Simulation summary

r2SCAN+U run on Cr2BiCaO8 (F222) finished: compression modulus = 99 GPa
HSE06 run on CsScC2O6 (C2/c) finished: calculated E_g (direct) = 5.76 eV, calculated band-gap energy (incl. SOC) = 5.47 eV
r2SCAN+rVV10 run on AgBaAs2 (Cmcm) finished: single-crystal elastic constant C44 = 25.7 GPa, single-crystal elastic constant C55 = 16.4 GPa, single-crystal elastic constant C66 = 32.7 GPa
r2SCAN+rVV10 run on 12R-PbI2 (R-3m) finished: effective mass of electrons = 0.39 m_0
r2SCAN+rVV10 shifted to the HSE06 gap run on BiLa2Tl3Se6 (C2/m) finished: calculated optical absorption onset relative to E_g = 0.89 eV, lowest photon energy with direct absorption coefficient α_dir ≥ 10 μm⁻¹ = 2.54 eV, direct-transition absorption coefficient α(589 nm) = 0.00 per μm, ideal PCE at 0.5 μm absorber thickness (direct transitions only) = 9.7 %
r2SCAN+rVV10 run on Rb2LaPaSe4 (P2/m) finished: volume per atom = 32.4 Å^3/atom
r2SCAN+rVV10 shifted to the HSE06 gap run on SnN2F2 (Cm) finished: lowest photon energy with direct absorption coefficient α_dir ≥ 1 μm⁻¹ = 4.78 eV, calculated optical absorption onset relative to E_g = 0.70 eV, lowest photon energy with direct absorption coefficient α_dir ≥ 10 μm⁻¹ = 4.86 eV, direct-transition absorption coefficient α(589 nm) = 0.00 per μm, ideal PCE at 0.5 μm absorber thickness (direct transitions only) = 0.0 %
r2SCAN run on Ca7Ge6 (Pnma) finished: compression modulus = 46 GPa
r2SCAN run on Ni3YB (Imma) finished: n(Y 4d) per atom summed over filled states = 2.1, centre of gravity of the occupied Y 4d states with respect to the Fermi energy = -2.45 eV, n(Ni 3d) per atom summed over filled states = 8.8, centre of gravity of the occupied Ni 3d states with respect to the Fermi energy = -2.14 eV, n(B 2p) per atom summed over filled states = 2.8, centre of gravity of the occupied B 2p states with respect to the Fermi energy = -4.20 eV
HSE06 run on AuBO3 (P21/c) finished: calculated E_g (direct) = 2.87 eV, calculated band-gap energy (incl. SOC) = 2.75 eV, calculated E_g^dir (with SOC) = 2.82 eV
r2SCAN run on ScAgF4 (P21/c) finished: volume per atom = 14.3 Å^3/atom
r2SCAN run on MoNiIr (P21/m) finished: single-crystal elastic constant C11 = 466 GPa, single-crystal elastic constant C12 = 164 GPa, single-crystal elastic constant C13 = 239 GPa, single-crystal elastic constant C22 = 504 GPa, single-crystal elastic constant C23 = 214 GPa, single-crystal elastic constant C33 = 469 GPa
r2SCAN run on Yb3SiO (Pnma) finished: E_form = -1.64 eV atom⁻¹
r2SCAN run on Al3Ti4Sc2C3 (C2/c) finished: ρλ figure of merit along the worst transport axis = 66.2 ×10⁻¹⁶ Ω m²
r2SCAN run on Ga2Ni3Fe (P-3m1) finished: n(Fe 3d) per atom summed over filled states = 6.6, centre of gravity of the occupied Fe 3d states with respect to the Fermi energy = -3.48 eV, n(Ni 3d) per atom summed over filled states = 8.9, centre of gravity of the occupied Ni 3d states with respect to the Fermi energy = -2.22 eV, n(Ga 4s) per atom summed over filled states = 1.2, centre of gravity of the occupied Ga 4s states with respect to the Fermi energy = -7.74 eV
r2SCAN run on Sc2Cu3Si (P63/mmc) finished: lightness in the CIE L*a*b* color space = 77, CIELAB a* = 6, CIE 1976 b* coordinate = -1, C*_ab = 6